Q: What does MACE-MPA-0 (machine-learned potential) give for GaAlO3 (R3)?
A: The energy relative to the ordered R32 structure is 1.155 meV/atom.